DFT results

PtSe4Sn (C2/m, #12); r2SCAN and r2SCAN+rVV10; highest LO frequency of the IR-active modes 235 cm-1
Ni2O7Y2 (Fd-3m, #227); r2SCAN+U; highest LO frequency of the IR-active modes 637 cm-1
Ba2CaS6Sr3 (C2/m, #12); r2SCAN and r2SCAN+rVV10; highest LO frequency of the IR-active modes 294 cm-1
Mn2O5P (Pnma, #62); r2SCAN+U and HSE06; highest LO frequency of the IR-active modes 1208 cm-1
AlS5Sr2Y (Cmc21, #36); r²SCAN; highest LO frequency of the IR-active modes 519 cm-1
CuNi9O10 (P-1, #2); r2SCAN+U and HSE06; highest LO frequency of the IR-active modes 604 cm-1
KNaTeO3·3H2O (P31c, #159); r²SCAN; highest LO frequency of the IR-active modes 3428 cm-1
Eu2BN2I (P21/m); r2SCAN and HSE06; highest LO frequency of the IR-active modes 1757 cm-1
BaCClNS (P21/m, #11); r²SCAN; highest LO frequency of the IR-active modes 2147 cm-1
ordered Hf0.875Zr0.125O2 (P-1, #2); r²SCAN; highest LO frequency of the IR-active modes 804 cm-1
Al2Mg2S2Se3 (P-3m1, #164); r2SCAN and r2SCAN+rVV10; highest LO frequency of the IR-active modes 578 cm-1
Ca2MgS3 (Immm, #71); r²SCAN; highest LO frequency of the IR-active modes 375 cm-1